DFT results

compound	symmetry	system	expt.	theory	work function [eV]
(111) orthorhombic Rh4ScSi2 surface	Pnma, orthorhombic	-	-	r2SCAN meta-GGA	4.03
(111) tetragonal B2Co5GaSc2 surface	P4/mbm, tetragonal	-	-	r2SCAN meta-GGA	3.85
TiB	Pnma	(211) surface	-	r2SCAN meta-GGA	3.80
(40-1) monoclinic BCNd2 surface	C2/m, monoclinic	-	-	vdW-DF3-opt2	2.96
(100) delta-hafnium mononitride surface	-	-	HfN (Fm-3m): work function = 3.7 eV	DFT (PBEsol)	2.34
(010) orthorhombic Ir3O8Ru surface	Immm, orthorhombic	-	-	r2SCAN meta-GGA	5.69
(011) orthorhombic AlLu2Ni2 surface	Immm, orthorhombic	NSP calculation	-	r2SCAN+rVV10	3.29
(111) cubic InPt2Sc surface	Fm-3m, cubic	-	-	r2SCAN meta-GGA	4.52